Simulation summary

We ran r²SCAN on Mg₈Ni₄B (space group Fd-3m) and found that its small-sphere absorption in water over the 400–700 nm range is 14 μm²/μm³ and its small-sphere absorption in water over the 700–1350 nm range is 4.0 μm²/μm³. When Ca2AgZn3 (space group Fmmm) is calculated with r²SCAN, the small-sphere absorption in water over the 400–700 nm range is 23 μm²/μm³ and the small-sphere absorption in water over the 700–1350 nm range is 5.4 μm²/μm³. We ran r²SCAN on NdMg₅Ni (space group Cmcm) and found that its small-sphere absorption in water over the 400–700 nm range is 15 μm²/μm³ and its small-sphere absorption in water over the 700–1350 nm range is 3.8 μm²/μm³. We ran r²SCAN on ScFe₄P₂ (space group P4₂/mnm) and found that its small-sphere absorption in water over the 400–700 nm range is 17 μm²/μm³ and its small-sphere absorption in water over the 700–1350 nm range is 5.2 μm²/μm³.